Computed values

DD-PBE0 on HSE06 geometries predicts that the Zn-Zn pair (ZnGa–ZnGa) in cubic GaP (charge -1, spin 1/2, about C2v symmetry, nucleus: P with 2 Ga at 2.32 Å and 2 Zn at 2.39 Å, with the most spin) (remark: probably depends on the cell's size; the isotropic part lacks core polarization) has an isotropic ³¹P hyperfine coupling a of 27.5 MHz and an axial ³¹P hyperfine coupling b (A∥ = a + 2b) of 73.8 MHz.